Calculated properties

formula	system	method	remark	result
Ru(0001)-p(2×2)-O (θ = 1/4, hcp sites)	S atom (in C6H5S; bonded to C, and to 2 Ru of the surface) of reacted PhSH (split into C6H5S (on O and Ru) and H (on Ru)), 0.99 nm⁻² coverage	r2SCAN+rVV10	other products may be lower	bond length S-C 1.79 Å; shortest bond length S-Ru (to the surface) 2.36 Å; longest bond length S-Ru (to the surface) 2.42 Å; height above the adsorbate-free surface's top heavy atom 0.8 Å
(111) facet of In₂O₃ in the bixbyite structure, hydroxylated to 3.4 bridging OH per nm²	S atom (in C2H5S; bonded to C, and to In of the surface; accepting 2 H bonds from O) of reacted EtSH (split into C2H5S (on In) and H (on O)), 0.56 nm⁻² coverage	r2SCAN+rVV10	other products may be lower	bond length S-C 1.84 Å; bond length S-In (to the surface) 2.53 Å; shortest hydrogen-bond length from H to its acceptor (accepted from O) 2.36 Å; height above the adsorbate-free surface's top heavy atom 0.9 Å
W(110) (clean surface)	S atom (in CH3S; bonded to C, and to 3 W of the surface) of reacted MeSH (split into CH3S (on W) and H (on W)), 0.88 nm⁻² coverage	r2SCAN+rVV10	other products may be lower	bond length S-C 1.83 Å; shortest bond length S-W (to the surface) 2.41 Å; longest bond length S-W (to the surface) 2.45 Å; height above the adsorbate-free surface's top heavy atom 1.8 Å
bare Rh(111)	S atom (bonded to 2 C, and to Rh of the surface) of intact adsorbed thiophene, coverage 1.01 per nm²	r2SCAN+rVV10	at best metastable, as a reacted form is lower	bond length S-C 1.80 Å; bond length S-Rh (to the surface) 2.26 Å; height above the adsorbate-free surface's top heavy atom 2.3 Å
Cu(111) (clean surface)	S atom (bonded to 2 C, and to Cu of the surface) of intact adsorbed thiophene, 1.14 nm⁻² coverage	r2SCAN+rVV10	-	bond length S-C 1.73 Å; bond length S-Cu (to the surface) 2.42 Å; height above the adsorbate-free surface's top heavy atom 2.5 Å
bare TiN(100)	S atom (bonded to 2 C, and to Ti of the surface) of intact adsorbed thiophene, coverage 0.86 per nm²	r2SCAN+rVV10	-	bond length S-C 1.85 Å; bond length S-Ti (to the surface) 2.57 Å; height above the adsorbate-free surface's top heavy atom 2.3 Å
bare RuAl(110)	S atom (in C2H5S; bonded to C, and to 2 Ru of the surface) of reacted EtSH (split into C2H5S (on Ru) and H (on Ru)), coverage 1.00 per nm²	r2SCAN+rVV10	other products may be lower	bond length S-C 1.85 Å; shortest bond length S-Ru (to the surface) 2.29 Å; longest bond length S-Ru (to the surface) 2.31 Å; height above the adsorbate-free surface's top heavy atom 1.9 Å